1. hydroxylated m-HfO2(-111), OH_t = 2.3 nm⁻² and OH_br = 2.3 nm⁻² (t = terminal, br = bridging), reaction O-H* + SiMe3(NEt2) → O-SiMe3* + HNEt2 (first ligand exchange), 1.31 nm² simulation cell: HSE06-D3(BJ)//r²SCAN+rVV10 (remark: not checked against measurements) E_ads of the unreacted molecule (negative = bound) -1.20 eV, net reaction energy including product desorption, from separated reactants to separated products -1.06 eV, energy of reaction from isolated reactants to isolated products, at the best site identified -1.25 eV, reaction energy to the adsorbed product state, referenced to the separated reactants, before desorption -1.51 eV, energy needed to release the adsorbed product into the gas phase 0.45 eV
2. a-SiO2 surface, OH coverage 4.1 nm⁻², etch step (*O)3Si(OH) + FNO(g) → (*O)3SiF + OH(NO)(g) (FNO replacing OH), at one SiO₄ unit with initial-state Si–O distances of 1.59, 1.61, 1.64 and 1.65 Å, lateral cell area 1.45 nm²: ωB97M-V//r²SCAN+rVV10 with a CCSD(T) cluster correction (remark: not checked against measurements; one patch of a glass that a learned potential made; one site of one small amorphous model; the surface is metastable, as it has a lower form) adsorption energy E_ads prior to reaction, with negative values for exothermic adsorption -0.46 eV, reaction energy ΔE = E(separated products) − E(separated reactants) -0.61 eV, reaction energy to the adsorbed products, referenced to the separated reactants, excluding desorption -0.78 eV, energy of the desorbed gaseous product relative to its adsorbed state 0.17 eV
3. Si(100)-(2×1), with one H on each dimer atom, etch step (*Si)2(*SiH)SiF + HCl(g) → (*Si)(*SiH)SiClF + *SiH (HCl breaking the Si-Si back bond), 1.18 nm² cell: rev-vdW-DF2//r²SCAN+rVV10 (remark: not checked against measurements) adsorption energy E_ads prior to reaction, with negative values for exothermic adsorption -0.25 eV, product energy with respect to the separated reactants -0.39 eV
4. Si(001)-(2×1):H with a single Ge atom directly beneath the reaction site, reaction SiCl2(g) + H* → SiHCl2* (insertion in a surface bond) at a surface Si atom, 2.36 nm² simulation cell: RPBE//r²SCAN+rVV10 (remark: not checked against measurements) E_ads of the unreacted molecule (negative = bound) 0.28 eV, E_rxn (product vs. separated reactants) -1.18 eV